With r²SCAN+rVV10, we obtain for Mg3HgSe4 [P-43m] an energy of formation of -1.14 eV/atom. With DFT-r2SCAN, we obtain for orthorhombic Cs₄Mg₃Cl₂F₈ [Cmce] an energy of formation of -3.22 eV/atom.